Computed values

Formula  Space group  Case  Theory  Remark  Highest zone-center phonon [cm-1]
Fe1 Ni1 Si2 Zr1  I$\bar{4}$m2  -  MACE-MPA-0 (machine-learned potential)  without LO-TO splitting  418
As2 Ba1 Co1 Ni1  I$\bar{4}$m2  -  DFT-PBEsol  without LO-TO splitting  266
Be4 Ti1 Zr1  Immm  +0.5% biaxial strain in the (001) plane  DFT-PBEsol  without LO-TO splitting  637
CdZnSn2As4  I-4  at 4.5 GPa  MACE-MPA-0 (machine-learned potential)  without LO-TO splitting  247
Hf1 Se4 Te4 W3  Pmm2  -  rVV10  without LO-TO splitting  245
Ag4 Br2 Cl1 I1  I$\bar{4}$  -  DFT (LDA)  without LO-TO splitting  209
Cd2Pb2P3Sb  C2  -  PET-OMat-S (machine-learned potential)  without LO-TO splitting  271
Ga1 Sb1 Se2 Te1  Cm  -  rVV10  without LO-TO splitting  192